Simulation summary

- tetragonal lithium indate in I41/amd, tetragonal: a calculation of effective masses (r2SCAN on HSE06's structure, without spin-orbit coupling) mean hole mass 1.32 mₑ, density-of-states mass of the electrons 0.30 mₑ, electron mass in the lightest direction 0.30 mₑ, electron mass in the heaviest direction 0.31 mₑ, electrons' distance to the next band at their edge 3.59 eV, density-of-states mass of the holes 5.31 mₑ
- hexagonal MgLiSb in P63mc, hexagonal: r2SCAN+rVV10 computed Kane energy of the transition across the least direct gap 6.61 eV, computed height of the onset of absorption above the band gap 0.69 eV
- tetragonal AlYLa2C in P4/mmm, tetragonal: r²SCAN volume 26.9 Å³ per atom
- Pb2WO4F2 in Aea2: r²SCAN formation energy -2.23 eV per atom
- HgAsO3 in P-31m: r2SCAN+D4 (remark: without LO-TO splitting) highest zone-center phonon 748 cm⁻¹
- rhombohedral ScKSe2 in R-3m, rhombohedral: an optimally tuned hybrid (PBE-based, with a spin-orbit correction) computed excess of the least direct gap over the band gap, by the optimally tuned hybrid 0.88 eV
- SrZn2P4 in I4/mmm: the learned potential PET-MAD, at its own relaxed structure and not DFT's volume in a learned potential, at its own relaxed structure 20.69 Å³ per atom, formation energy in a learned potential, at its own relaxed structures -0.322 eV per atom, energy above rivals in a learned potential, at its own relaxed structures 341 meV per atom
- NaPa2TaO8 in C2: r2SCAN+rVV10 density 8.94 g/cm³, cohesive energy 7.24 eV/atom
- monoclinic Mo2V2O11 in C2/m, monoclinic: derived from perturbation theory for the dielectric response (r2SCAN) largest principal refractive index 2.67, largest principal Born charge of Mo 11.95 e
- orthorhombic Th2KSe6 in Immm, orthorhombic: r2SCAN+rVV10 magnetic moment 0.00 μB per atom
- orthorhombic magnesium tetraboride in Pnma, orthorhombic: PBEsol, Reuss's bound at 300 K Reuss bulk modulus at 300 K by PBEsol 153 GPa
- NaTa(BO3)2 in R-3: r²SCAN formation energy -2.74 eV per atom
- tetragonal lead carbonate bromide in P4/mbm, tetragonal: G0W0 from r2SCAN (with r2SCAN's spin-orbit coupling added) computed least direct gap by G0W0 with spin-orbit coupling 3.95 eV, computed excess of the least direct gap over the band gap by G0W0 with spin-orbit coupling 0.00 eV
- Mg2Pd4SnSi in R-3m: r²SCAN least plasma energy over polarisations 6.29 eV, share of sunlight that a flat surface absorbs 31 %, plasmonic quality −ε1/ε2 at 800 nm 3.86, reflectance at 800 nm 89 %, transmittance of daylight through a film 10 nm thick 71 %, contrast of the reflectance between polarisations at 800 nm 0 points
- MnSiP2 in I-42d: r2SCAN+rVV10 largest atomic moment 3.91 μB, magnetisation 0.00 T, lead of parallel spins over the best other order -212 meV per magnetic atom
- orthorhombic RhKGeO4 in Pnma, orthorhombic: r²SCAN formation energy -1.60 eV per atom